Computed values

| Formula | Symmetry | System | Theory | Remark | Result | measured |
|---|---|---|---|---|---|---|
| MgZn$_{3}$O$_{4}$ | No. 156 | -1% [0001] uniaxial strain | PBE | - | strain energy 0.497 meV/atom; uniaxial normal stress (compression negative) -1.293 GPa | - |
| Ni$_{2}$AlAs | No. 26 | +2% equibiaxial strain in (100) | PBEsol | - | first-shell Al bond distance (max.) 2.517 angstrom; lattice strain perpendicular to the (100) planes -2.323 % | - |
| AlB$_{3}$N$_{2}$Sb$_{2}$ | No. 156 | - | PBE | doubtful: it includes the strain energy of another functional's geometry | formation energy from the elements 0.31 eV atom⁻¹ | - |
| cinnabar (mercury sulfide) | - | - | LDA (VWN) | - | calculated lowest direct bandgap 1.120 eV | band gap = 2.0 eV (red form) |
| Bi$_{2}$O$_{2}$Se (bismuth oxyselenide) | No. 139 | +3% [001] uniaxial strain | GW (G0W0@PBE) | - | calculated E$_{gap}$ 1.18 eV | - |
| Co$_{3}$NiSi$_{8}$ | No. 166 | under biaxial strain of +3% in the (0001) plane, other dimensions fixed | PBE | - | electronic DOS in a window of about ±0.4 eV centered on the Fermi energy 0.321 states/eV per atom; strain energy 26.62 meV/atom; average of the two in-plane principal stresses (tension taken as positive) 10.56 GPa | - |
| MgAgZn$_{2}$ | No. 225 | - | PET-MAD-S 1.6 (machine-learned potential) | - | cell volume per atom 15.9 Å^3/atom | - |
| GeSi$_{3}$C | No. 8 | - | GFN1-xTB (tight binding) | - | electronic DOS in a window of about ±0.2 eV centered on the Fermi energy 0.055 states/eV per atom | - |
| CuAu-I-type PtMn | - | - | r2SCAN | not the ground state | B$_{0}$ 184 GPa | - |
| La$_{2}$FeAlO$_{6}$ | No. 123 | - | PET-OMat-S (machine-learned potential) | - | C44 116.2 GPa | - |
| FeCo$_{3}$PtNi$_{3}$ | No. 25 | +1.2% [010] uniaxial strain | PBEsol | - | net spin moment 1.25 μB/atom | - |
| W4BS | I-4m2 | - | PBEsol | doubtful: it includes the strain energy of another functional's geometry | formation energy from the elements 0.39 eV atom⁻¹ | - |
| FePtPd | No. 44 | - | EAM (force field) | without LO-TO splitting | highest phonon wavenumber at q = 0 (without LO–TO splitting) 220 cm-1 | - |
| SnSi$_{2}$Ge$_{3}$ | No. 156 | - | PBEsol | - | cell volume per atom 23.7 Å^3/atom | - |
| Mg5Zn2Se7 | Immm | - | vdW-DF-cx | doubtful | directionally averaged hole effective mass (harmonic mean) 0.544 m_e | - |
| SiC (silicon carbide) | No. 194 | - | LDA | - | electronic DOS in a window of about ±0.2 eV centered on the Fermi energy 0.127 states/eV per atom | - |
| InGa$_{2}$As$_{3}$ | No. 156 | - | r2SCAN | without LO-TO splitting | highest phonon wavenumber at q = 0 (without LO–TO splitting) 259 cm-1 | - |
| HgZn3S4 | P3m1 | -1.5% biaxial strain in the (0001) plane | PW91 | - | directionally averaged hole effective mass (harmonic mean) 0.414 m_e | - |
| Ca4GdGe2Si | I4/mcm | - | PBE+U | - | net spin moment 0.00 μB/atom | - |
| ZrGeSi | No. 15 | -3.6% uniaxial deformation along [001], cell otherwise fixed | PBEsol | - | calculated E$_{gap}$ 0.00 eV | - |
| Be$_{2}$Cr | No. 227 | pressure: 9 GPa | r2SCAN | - | lattice parameter a 5.844 angstrom; density 4.661 g/cm³; mean NN distance 2.185 angstrom; ⟨d⟩ from the Cr site to its 16 NNs 2.450 angstrom | Be2Cr (P63/mmc) at ambient pressure: density = 4.245 g/cm³ (X-ray density) |
| NbTi$_{3}$O$_{8}$ | No. 21 | - | SevenNet-l3i5 (machine-learned potential) | without LO-TO splitting | highest phonon wavenumber at q = 0 (without LO–TO splitting) 659 cm-1 | - |
| orthorhombic indium monosulfide | - | - | LDA | - | Debye temperature from elastic wave velocities 238.0 K | - |
| GeSiO$_{4}$ | No. 65 | -0.8% [100] uniaxial strain | PBEsol | - | electron effective mass m* 0.35 m_e | - |